Simulation summary

r2SCAN on HSE06 geometries run on diamond cubic Si [Fd-3m], N on Si's site next to S on Si's site, charge 0, spin 1/2, about C3v symmetry, nucleus: Si with 4 Si at 2.35 to 2.38 Å, 3.8 Å from the atom with the most spin, mean of 6 alike (remark: the cell is far too small for this state; sensitive to the k-mesh; the isotropic part lacks core polarization) finished: ²⁹Si isotropic hyperfine coupling constant = -14.6 MHz, axial spin-dipolar term b of the ²⁹Si A-tensor (A∥ = a_iso + 2b) = -0.72 MHz
r2SCAN on HSE06 geometries run on 4H-SiC [P63mc], point defect Hg_Si, 4H polytype, charge -1, spin 1/2, on the hexagonal site of Si, about C1 symmetry, nucleus: Si with 4 C at 1.85 to 1.89 Å, 1.85 Å from the atom with the most spin (remark: rough, as it's sensitive to the k-mesh; the isotropic part lacks core polarization) finished: ²⁹Si isotropic hyperfine coupling constant = 24.1 MHz, axial spin-dipolar term b of the ²⁹Si A-tensor (A∥ = a_iso + 2b) = -0.94 MHz
HSE06 run on beta-Si3N4, P_Si–Hf_Si, charge 0, spin 1/2, about C1 symmetry, nucleus: Si with 4 N at 1.72 to 1.78 Å, 2.88 Å from the atom with the most spin (remark: this charge is never the stable one; the isotropic part lacks core polarization) finished: ²⁹Si isotropic hyperfine coupling constant = -9.12 MHz, axial spin-dipolar term b of the ²⁹Si A-tensor (A∥ = a_iso + 2b) = -10.3 MHz
HSE06 run on zinc-blende GaAs [F-43m], Si on As's site next to a vacancy of As, charge -1, spin 1/2, about C1 symmetry, nucleus: Si with 4 Ga at 2.35 to 2.41 Å, part of the defect, 4.6 Å from the atom with the most spin (remark: this charge is never the stable one; the isotropic part lacks core polarization) finished: ²⁹Si isotropic hyperfine coupling constant = 0.25 MHz, axial spin-dipolar term b of the ²⁹Si A-tensor (A∥ = a_iso + 2b) = -0.39 MHz
PBEsol on HSE06 geometries run on quartz (SiO2) [P3221], K_i–C_Si, charge 0, spin 1/2, about C1 symmetry, nucleus: Si with 4 O at 1.59 to 1.64 Å, 2.74 Å from the atom with the most spin (remark: the isotropic part lacks core polarization) finished: ²⁹Si isotropic hyperfine coupling constant = -12.7 MHz, axial spin-dipolar term b of the ²⁹Si A-tensor (A∥ = a_iso + 2b) = -1.80 MHz
DD-PBE0 on HSE06 geometries run on zinc-blende SiGe [F-43m], point defect Ag_Si, an ordered alloy, charge 0, spin 1/2, about Cs symmetry, nucleus: Si with 4 Ge at 2.40 to 2.42 Å, 2.4 Å from the atom with the most spin, mean of 2 alike (remark: not the lowest state that a search found; not HSE06's ground state; may be spin-contaminated; sensitive to the k-mesh; rough, as it's sensitive to the k-mesh; the isotropic part lacks core polarization) finished: ²⁹Si isotropic hyperfine coupling constant = 11.0 MHz, axial spin-dipolar term b of the ²⁹Si A-tensor (A∥ = a_iso + 2b) = 2.09 MHz
r2SCAN on HSE06 geometries run on zircon-type HfSiO4, point defect Mn_Hf, charge -2, spin 5/2, about D2d symmetry, nucleus: Si with 4 O at 1.60 to 1.64 Å, 3.61 Å from the atom with the most spin, mean of 4 alike (remark: the isotropic part lacks core polarization) finished: ²⁹Si isotropic hyperfine coupling constant = -2.57 MHz, axial spin-dipolar term b of the ²⁹Si A-tensor (A∥ = a_iso + 2b) = -0.40 MHz
HSE06 run on sinoite (Si2N2O), point defect Mn_Si, charge 0, spin 3/2, about C1 symmetry, nucleus: Si with 1 O at 1.62 Å and 3 N at 1.72 to 1.73 Å, 2.97 Å from the atom with the most spin (remark: the isotropic part lacks core polarization) finished: ²⁹Si isotropic hyperfine coupling constant = -7.08 MHz, axial spin-dipolar term b of the ²⁹Si A-tensor (A∥ = a_iso + 2b) = -0.87 MHz